When tetragonal BaRh2GeAs (I4mm) is calculated with DFT (r2SCAN), the density of states within about 0.2 eV of the Fermi level is 0.427 states/eV per atom. When tetragonal LaRu2Ge2 (I4/mmm) is calculated with DFT (PBEsol), the density of states within about 0.2 eV of the Fermi level is 0.470 states/eV per atom, the Drude plasma energy (mean over directions) is 4.145 eV, the Drude plasma energy (in the basal plane) is 3.255 eV, the Drude plasma energy (along c) is 5.509 eV, the resistivity times mean free path, ρλ (mean over directions) is 16.10 10⁻¹⁶ Ω m² and the resistivity times mean free path, ρλ (in the basal plane) is 24.93 10⁻¹⁶ Ω m². When Ru7Al (P-6m2) is calculated with HSEsol+SOC, the density of states within about 0.2 eV of the Fermi level is 0.596 states/eV per atom. We ran BLYP on Pt5Cu (Cmmm) and found that its density of states within about 0.2 eV of the Fermi level is 1.167 states/eV per atom. When TiNb2N (P4/nmm) is calculated with DFT (r2SCAN), the density of states within about 0.2 eV of the Fermi level is 0.696 states/eV per atom. When monoclinic AlGa3N3As (Cm) is calculated with DFT (r2SCAN), the density of states within about 0.2 eV of the Fermi level is 0.062 states/eV per atom. When monoclinic molybdenum diphosphide (C2/m) (P = 9 GPa) is calculated with DFT (PBEsol), the density of states within about 0.2 eV of the Fermi level is 0.194 states/eV per atom. When Ca2Pd3Si (R-3m) (+2% biaxial strain in the (11-20) plane) is calculated with HISS, the density of states within about 0.2 eV of the Fermi level is 0.167 states/eV per atom, the energy relative to the unstrained cell is 8.288 meV/atom and the mean in-plane stress, positive in tension is 3.551 GPa. When Ag (Fm-3m) is calculated with WC, the density of states within about 0.2 eV of the Fermi level is 0.258 states/eV per atom, the mean Fermi velocity is 14.50 10⁵ m/s, the Drude plasma energy (mean over directions) is 9.276 eV and the resistivity times mean free path, ρλ (mean over directions) is 8.418 10⁻¹⁶ Ω m². As measured, Ag (Fm-3m) has a plasma energy of 9.17 eV (Drude fit to measured dielectric function). When tetragonal SrPtPdGa2 (I-4m2) is calculated with SOGGA, the density of states within about 0.2 eV of the Fermi level is 0.499 states/eV per atom. When RbF2 (I4/mmm) (+2% uniaxial strain along [100]) is calculated with DFT (PBEsol), the density of states within about 0.2 eV of the Fermi level is 1.242 states/eV per atom, the mean Fermi velocity is 1.523 10⁵ m/s, the energy relative to the unstrained cell is 0.541 meV/atom and the uniaxial stress, positive in tension is 0.544 GPa. When tetragonal NiInAs (P4/nmm) is calculated with GAM, the density of states within about 0.2 eV of the Fermi level is 0.447 states/eV per atom. We ran hybrid DFT (HSE06) on tetragonal Ca2RhLiN (P4/mmm) (same cell size and shape as Ca2RhAgN) and found that its density of states within about 0.2 eV of the Fermi level is 0.401 states/eV per atom. When Mo2Si3C5 (R3m) (+2% biaxial strain in the (0001) plane, other dimensions held) is calculated with DFT (PBEsol), the density of states within about 0.2 eV of the Fermi level is 0.363 states/eV per atom, the energy relative to the unstrained cell is 13.99 meV/atom and the mean in-plane stress, positive in tension is 9.539 GPa. When tetragonal Pt8NiPd (P4/m) ((001) biaxial strain, ε = -0.8%) is calculated with DFT (r2SCAN) (remark: doubtful: the cells may be in different spin or electronic states, so their differences needn't come from the stated change), the density of states within about 0.2 eV of the Fermi level is 1.215 states/eV per atom, the spin polarisation near the Fermi level is -9.77 %, the largest spin moment on one atom is 1.107 μB, the energy relative to the unstrained cell is -0.298 meV/atom and the mean in-plane stress, positive in tension is -1.958 GPa. We ran DFT (LDA) on tetragonal InGaSbN (P4/nmm) and found that its density of states within about 0.2 eV of the Fermi level is 0.245 states/eV per atom. We ran DFT (PBEsol) on tetragonal Zr2TiNi (P4/mmm) and found that its density of states within about 0.2 eV of the Fermi level is 0.996 states/eV per atom, its mean Fermi velocity is 2.834 10⁵ m/s, its shear modulus (Hill average) is 43.03 GPa, its Young's modulus (Hill average) is 115.8 GPa, its elastic constant C11 is 199.1 GPa and its elastic constant C12 is 77.51 GPa. When Ta3AuZn2 (P4/mmm) is calculated with DFT (PBEsol), the density of states within about 0.2 eV of the Fermi level is 0.490 states/eV per atom, the shear modulus (Hill average) is 81.33 GPa, the Young's modulus (Hill average) is 213.1 GPa, the elastic constant C11 is 311.4 GPa, the elastic constant C12 is 103.9 GPa and the elastic constant C13 is 148.5 GPa. When rhombohedral Ru2Rh (R32) is calculated with DFT (PBEsol), the density of states within about 0.2 eV of the Fermi level is 0.844 states/eV per atom, the Drude plasma energy (mean over directions) is 6.391 eV, the Drude plasma energy (in the basal plane) is 6.221 eV, the Drude plasma energy (along c) is 6.719 eV, the resistivity times mean free path, ρλ (mean over directions) is 6.705 10⁻¹⁶ Ω m² and the resistivity times mean free path, ρλ (in the basal plane) is 7.261 10⁻¹⁶ Ω m². We ran HISS on orthorhombic Ta2TiVC4 (Pmm2) and found that its density of states within about 0.2 eV of the Fermi level is 0.509 states/eV per atom. When orthorhombic TiRh5 (Cmmm) is calculated with DFT (LDA), the density of states within about 0.2 eV of the Fermi level is 1.046 states/eV per atom. When Zr2Pb2CGe3 (Pmm2) is calculated with TASK, the density of states within about 0.2 eV of the Fermi level is 0.434 states/eV per atom. We ran DFT (PBEsol) on LaCu4Pd (F-43m) (on the lattice of LaPt4Pd) and found that its density of states within about 0.2 eV of the Fermi level is 0.716 states/eV per atom, its Drude plasma energy (mean over directions) is 3.840 eV and its resistivity times mean free path, ρλ (mean over directions) is 13.42 10⁻¹⁶ Ω m². We ran WC on A15 Ta3Au (Pm-3n) and found that its density of states within about 0.2 eV of the Fermi level is 1.474 states/eV per atom. We ran TM on orthorhombic WZr3C4 (Amm2) and found that its density of states within about 0.2 eV of the Fermi level is 0.447 states/eV per atom. When tetragonal RhCu (P4/nmm) is calculated with hybrid DFT (HSE06), the density of states within about 0.2 eV of the Fermi level is 0.526 states/eV per atom and the mean Fermi velocity is 4.557 10⁵ m/s. We ran DFT (LDA) on TaCu3 (P4/mmm) and found that its density of states within about 0.2 eV of the Fermi level is 0.547 states/eV per atom and its mean Fermi velocity is 5.417 10⁵ m/s. We ran DFT (PBEsol) on monoclinic Ir2Cu2Pt (C2/m) (remark: doubtful: it relaxed to a cell whose proportions differ from the given one's by over 8%) and found that its density of states within about 0.2 eV of the Fermi level is 0.717 states/eV per atom, its shear modulus (Hill average) is 116.9 GPa, its Young's modulus (Hill average) is 306.2 GPa, its elastic constant C11 is 495.2 GPa, its elastic constant C12 is 182.5 GPa and its elastic constant C13 is 161.9 GPa. When trigonal Al4N3P (P3m1) (P = 3 GPa) is calculated with DFT (LDA), the density of states within about 0.2 eV of the Fermi level is 0.095 states/eV per atom. We ran HSE12s on 3R-niobium(IV) selenide (R3m) ((0001) biaxial strain, ε = -0.5%) and found that its density of states within about 0.2 eV of the Fermi level is 0.755 states/eV per atom and its mean Fermi velocity is 2.820 10⁵ m/s. When hexagonal Mo2W3N5 (P-6m2) is calculated with optB88-vdW, the density of states within about 0.2 eV of the Fermi level is 0.586 states/eV per atom. When PtRuCuAl (P42/mmc) (on the lattice of PtAgCuAl) is calculated with optB88-vdW, the density of states within about 0.2 eV of the Fermi level is 1.326 states/eV per atom.